Calculated properties

Formula  Case  Method  Remark  Result
all-amorphous Al2O3-on-InGaZnO4 stack  added F atom (bonded to 2 Al at 1.89 to 1.91 Å with an angle of 135°; 0.7 Å into the amorphous Al2O3 from the interface) at an O vacancy with added F (charge +1; 0.7 Å into the amorphous Al2O3 from the interface) in a stack  HSE06 ΔSCF  atoms' shifts narrowly missed their lab check; one small model of the interface; includes a wider rearrangement of the stack  core-level F 1s binding energy (on a scale that puts the mean O 1s line of the amorphous Al2O3 at 531 eV, calibrated to one measured line of each element) 685.95 eV
pristine (110) facet of rutile-type TiO2  F atom (bonded to 3 Ti of the surface) of reacted MoF6 (split into F4MoO (with O from the slab, on O and Ti) and 2 × F (on Ti)), θ = 0.87 nm⁻²  r2SCAN ΔSCF on r2SCAN+rVV10 geometries  its lab check passed, but had no case like this; other products may be lower  BE(F 1s) relative to E_vac of the surface prior to adsorption (single-line experimental calibration) 691.41 eV
F-terminated amorphous SiO2 (4.1 F nm⁻²)  F atom (bonded to Hf; one of 4 alike) of intact adsorbed HfF4, θ = 0.69 nm⁻²  PBEsol ΔSCF on r2SCAN+rVV10 geometries  its lab check passed, but had no case like this; one small patch, and a learned potential made the glass; the surface is metastable, as it has a lower form  BE(F 1s) relative to E_vac of the surface prior to adsorption (single-line experimental calibration) 690.91 eV
Mo(110), with half a layer of O in threefold hollows (2×1)  F atom (bonded to C, and to Mo of the surface) of intact adsorbed CF2, coverage 0.89 per nm²  r2SCAN ΔSCF on r2SCAN+rVV10 geometries  its lab check passed, but had no case like this  F 1s core-level binding energy (CLBE, Fermi-level reference, aligned to one measured peak) 685.41 eV
H-covered Ge(100)-p(2×1) with all dimers doubly occupied (one H per dimer Ge)  F atom (in ClFH; bonded to Cl) of reacted ClF3 (split into ClF (on H) and 2 × F (on Ge)), θ = 0.78 nm⁻²  PBEsol ΔSCF on r2SCAN+rVV10 geometries  other products may be lower; less sure, as electrons probably drifted into a level that the hole pulls down  BE(F 1s) relative to E_vac of the surface prior to adsorption (single-line experimental calibration) 686.91 eV
amorphous HfO2 with 6.7 OH groups/nm²  F atom (bonded to C) of intact adsorbed CF2, θ = 0.84 nm⁻²  PBEsol ΔSCF on r2SCAN+rVV10 geometries  its lab check passed, but had no case like this; one small patch, and a learned potential made the glass; partly dissociated, with a bond stretched by over 18%; at best metastable, as a reacted form is lower; a bond of the surface opens  BE(F 1s) relative to E_vac of the surface prior to adsorption (single-line experimental calibration) 690.72 eV
hydroxylated monoclinic ZrO2(-111) surface (4.5 bridging OH/nm²)  F atom (bonded to W, and to Zr of the surface; one of 3 alike) of intact adsorbed WF6, θ = 0.75 nm⁻²  HSE06 ΔSCF on r2SCAN+rVV10 geometries  its lab check passed, but had no case like this; a bond of the surface opens  BE(F 1s) relative to E_vac of the surface prior to adsorption (single-line experimental calibration) 689.76 eV